Computed values

Formula	Space group	Theory	Result	observed
CrFe2B4	Immm, no. 71	r2SCAN	density 6.24 g cm⁻³; energy above the lowest-energy combination of other phases 10 meV/atom; E_coh 5.66 eV per atom; density of states at the Fermi level 0.29 per eV per atom	-
1T-ZrSe2	P-3m1	r²SCAN+rVV10	density 5.38 g cm⁻³; energy above the lowest-energy combination of other phases -127 meV/atom; E_coh 5.36 eV per atom	density = 5.48 g/cm³ (hexagonal), cohesive energy = 5.09 eV per atom (heats of formation)
V2IrB2	Pnnm, no. 58	r2SCAN	density 10.37 g cm⁻³; energy above the lowest-energy combination of other phases 50 meV/atom; E_coh 6.52 eV per atom; density of states at the Fermi level 0.50 per eV per atom	-
Sc2Rh5CuB2	P4/mbm, no. 127	r2SCAN	density 8.84 g cm⁻³; energy above the lowest-energy combination of other phases -31 meV/atom; E_coh 5.93 eV per atom; density of states at the Fermi level 0.50 per eV per atom	-